Simulation summary

Q: What does r²SCAN give for LiLu2TaO6 (space group #31)?
A: The formation enthalpy is -3.4 eV/atom.

Task: estimate the r2SCAN+rVV10 result for Sn3Bi2 (space group #166).
Answer: formation enthalpy 0.1 eV/atom